Calculated properties

At the r2SCAN+rVV10 level, KYCuSe3 (P21/m) shows an ε″ (interband, 3 eV) of 2.2 and an ε″ (interband, 5 eV) of 3.6.

According to DFT-r2SCAN, Ca3Ge2Si2 (Immm) has an ε″ (interband, 3 eV) of 15 and an ε″ (interband, 5 eV) of 7.6.